Relaxed structures from a DFT study of Co on Al's site in InAl3P4 (P-43m)

They can include metastable forms and reference structures, such as a clean host or a free molecule. Learned potentials proposed many of the starting structures, and made any amorphous part.

A periodic cell (Al17CoIn6P24, net moment 4 μB), relaxed in DD-RSH-CAM:
48
Lattice="-5.5794 -5.5794 5.5794 -5.5794 5.5794 5.5794 -5.5794 0 -11.1589" pbc="T T T"
In -5.586 0.01 -11.134
P -9.721 -1.477 -7.013
P -7.094 1.428 -7.036
Al -8.357 -2.799 -5.572
In -11.167 -0.017 -5.554
In -5.57 0.009 -5.608
Al -8.386 2.78 -5.583
P -9.654 -4.148 -4.119
P -7.029 -1.446 -4.13
P -9.712 1.455 -4.117
Co -11.16 -2.792 -2.785
Al -8.338 0.031 -2.79
Al -2.791 0.001 -2.79
Al -11.162 2.791 -2.79
P -7.023 -4.132 -1.466
P -4.121 -1.462 -1.464
P -9.636 -1.432 -1.466
P -12.612 1.457 -1.46
P -7.011 1.476 -1.459
P -9.693 4.124 -1.47
Al -8.347 -2.791 -0.011
In -11.151 -0.013 -0.029
In -5.582 -0.008 -0.004
Al -8.365 2.795 -0.007
P -9.69 -4.123 1.439
P -12.597 -1.474 1.432
P -9.696 1.454 1.446
P -7.037 -1.454 1.463
P -1.467 -1.453 1.467
P -4.141 1.448 1.466
P -7.038 4.122 1.461
Al -11.141 -2.791 2.772
Al -5.602 -2.791 2.807
Al -13.918 -0.02 2.771
Al -8.37 0.001 2.79
Al -2.824 -0.022 2.804
Al -11.157 2.79 2.777
Al -5.588 2.789 2.801
P -7.052 -4.123 4.141
P -9.702 -1.458 4.115
P -7.045 1.454 4.137
P -4.134 4.129 4.13
Al -8.393 -2.792 5.592
In -11.156 -0.008 5.578
Al -8.376 2.794 5.589
P -7.103 -1.431 7.047
P -9.73 1.474 7.04
Al -8.404 0.029 8.372

A periodic cell (Al17CoIn6P24, charge +2, net moment 2 μB), relaxed in DD-RSH-CAM:
48
Lattice="-5.5794 -5.5794 5.5794 -5.5794 5.5794 5.5794 -5.5794 0 -11.1589" pbc="T T T"
In -5.627 0.047 -11.103
P -9.716 -1.475 -7.008
P -7.155 1.484 -7.044
Al -8.309 -2.781 -5.604
In -5.527 0.049 -5.639
In -11.16 -0.054 -5.535
Al -8.428 2.804 -5.549
P -6.99 -1.422 -4.174
P -9.597 -4.089 -4.107
P -9.725 1.444 -4.1
Co -11.164 -2.8 -2.788
Al -8.309 0.007 -2.826
Al -2.789 -0.012 -2.788
Al -11.159 2.804 -2.789
P -6.993 -4.124 -1.47
P -9.589 -1.464 -1.476
P -4.115 -1.46 -1.462
P -12.6 1.448 -1.485
P -7.019 1.481 -1.472
P -9.68 4.133 -1.474
In -11.16 -0.047 -0.051
Al -8.3 -2.809 0.005
In -5.595 -0.023 -0.019
Al -8.365 2.785 -0.01
P -9.67 -4.109 1.437
P -12.597 -1.468 1.432
P -9.689 1.43 1.43
P -7.021 -1.452 1.471
P -1.478 -1.447 1.474
P -4.166 1.461 1.475
P -7.046 4.125 1.458
Al -11.141 -2.8 2.759
Al -5.603 -2.794 2.819
Al -13.894 -0.027 2.79
Al -8.368 -0.022 2.792
Al -2.848 -0.03 2.786
Al -11.134 2.79 2.758
Al -5.618 2.792 2.818
P -7.069 -4.106 4.144
P -9.721 -1.457 4.102
P -7.054 1.434 4.157
P -4.171 4.149 4.17
Al -8.439 -2.804 5.573
In -11.14 -0.021 5.594
Al -8.379 2.786 5.595
P -7.155 -1.466 7.06
P -9.725 1.484 7.058
Al -8.434 0.007 8.402

A periodic cell (Al17CoIn6P24, charge +1, net moment 3 μB), relaxed in DD-RSH-CAM:
48
Lattice="-5.5794 -5.5794 5.5794 -5.5794 5.5794 5.5794 -5.5794 0 -11.1589" pbc="T T T"
P -7.05 -1.446 -9.676
P -7.139 1.485 -7.053
P -9.712 -1.469 -7.011
Al -8.314 -2.788 -5.616
In -5.533 0.049 -5.633
Al -8.419 2.809 -5.557
In -11.161 -0.049 -5.533
P -9.599 -4.139 -4.156
P -7.013 -1.425 -4.172
P -9.717 1.439 -4.111
Co -11.117 -2.803 -2.8
Al -8.318 0.026 -2.815
Al -2.796 -0.007 -2.789
Al -11.154 2.798 -2.794
P -7 -4.12 -1.463
P -4.118 -1.469 -1.46
P -9.595 -1.443 -1.454
P -12.584 1.441 -1.476
P -7.023 1.475 -1.464
P -9.687 4.135 -1.483
Al -8.309 -2.792 0.009
In -11.153 -0.035 -0.027
In -5.597 -0.018 -0.017
In -0.063 0.036 0.027
Al -8.372 2.792 -0.009
P -9.676 -4.108 1.439
P -12.599 -1.473 1.441
P -9.694 1.44 1.442
P -7.018 -1.459 1.478
P -4.18 1.448 1.466
P -7.048 4.113 1.464
Al -11.144 -2.799 2.773
Al -5.588 -2.797 2.81
Al -13.891 -0.007 2.793
Al -8.373 -0.016 2.791
Al -2.846 -0.006 2.776
Al -11.143 2.8 2.763
Al -5.614 2.786 2.82
P -7.071 -4.103 4.132
P -9.716 -1.46 4.115
P -7.06 1.423 4.163
P -4.163 4.143 4.158
Al -8.44 -2.812 5.58
In -11.155 -0.012 5.59
Al -8.376 2.794 5.6
P -9.718 1.463 7.045
P -7.152 -1.481 7.071
Al -8.421 0.026 8.407

A periodic cell (Al17CoIn6P24, charge +2), relaxed in r2SCAN:
48
Lattice="-5.5794 -5.5794 5.5794 -5.5794 5.5794 5.5794 -5.5794 0 -11.1589" pbc="T T T"
P -6.97 1.581 -7.152
Al -8.375 -2.737 -5.581
In -11.145 -0.027 -5.561
In -5.53 0.036 -5.616
Al -8.366 2.842 -5.577
P -7.021 -1.426 -4.157
P -9.702 1.458 -4.144
P -9.783 -3.991 -3.996
P -12.538 -1.58 -3.988
Co -11.165 -2.789 -2.783
Al -8.366 0.007 -2.845
Al -2.791 -0.008 -2.791
Al -11.162 2.795 -2.79
Al -5.589 2.786 -2.766
Al -13.951 0.002 -2.734
P -9.779 -1.584 -1.592
P -7.006 -4.113 -1.467
P -4.119 -1.464 -1.465
P -7.059 1.433 -1.459
P -9.698 4.118 -1.463
P -15.3 -1.428 -1.422
P -12.623 1.462 -1.434
Al -8.361 -2.837 -0.009
In -11.176 -0.027 -0.023
In -5.586 -0.02 -0.015
In -0.051 0.036 0.031
Al -8.36 2.782 0.003
P -7.051 -1.466 1.434
P -9.689 1.415 1.425
P -9.708 -4.108 1.465
P -1.464 -1.458 1.463
P -12.622 -1.436 1.469
P -4.156 1.467 1.468
P -7.037 4.119 1.462
Al -2.793 0.019 2.743
Al -5.572 -2.796 2.764
Al -13.949 0.02 2.838
Al -8.369 -0.025 2.789
Al -11.137 2.787 2.752
Al -5.606 2.789 2.827
P -7.034 -4.108 4.115
P -9.687 -1.468 4.141
P -4.122 -1.44 4.114
P -7.05 1.415 4.155
Al -8.377 -2.835 5.59
In -11.151 -0.019 5.588
Al -8.38 2.779 5.577
P -9.682 1.429 7.039
